Q: What does DFT-PBEsol give for La₄PdAuSn₈ (space group Cm)?
A: The N(E) within ~0.4 eV of EF is 0.397 states/eV per atom.

Task: estimate the DFT-PBEsol result for Sc₃IrRhGa (space group I4/mmm).
Answer: N(E) within ~0.4 eV of EF 0.463 states/eV per atom

Task: estimate the BEEF-vdW result for Fe₂CoPd₉ (space group P4/mmm).
Answer: N(E) within ~0.4 eV of EF 1.128 states/eV per atom, DOS spin polarization near EF -55.71 % and highest spin moment of any atom 3.295 μB

Task: estimate the BLYP result for UPdBi₂ (space group P4/nmm).
Answer: N(E) within ~0.4 eV of EF 1.505 states/eV per atom and highest spin moment of any atom 2.214 μB